Computed values

1. alpha-quartz SiO2, fluorine-on-oxygen substitution adjacent to a silicon monovacancy, charge -2, spin 1/2, about C1 symmetry, nucleus: F with 1 Si at 1.57 Å, part of the defect, 2.68 Å from the atom with the most spin: r2SCAN on HSE06 geometries (remark: HSE06, which gave the structure, may spread the hole too far; in a test radical the isotropic part was over 25% off the all-electron value) ¹⁹F isotropic hfc constant -14.5 MHz, axial component b of the fluorine-19 hyperfine interaction (A∥ = a_iso + 2b) 2.20 MHz
2. 4H-SiC, fluorine-on-carbon substitution adjacent to an interstitial fluorine atom, 4H polytype, charge +1, spin 1/2, on the quasi-cubic site of C, about C1 symmetry, nucleus: F with 2 Si at 1.76 to 1.80 Å, part of the defect, 2.95 Å from the atom with the most spin: r2SCAN on HSE06 geometries (remark: probably depends on the cell's size; in a test radical the isotropic part was over 25% off the all-electron value) ¹⁹F isotropic hfc constant 842 MHz, axial component b of the fluorine-19 hyperfine interaction (A∥ = a_iso + 2b) -7.33 MHz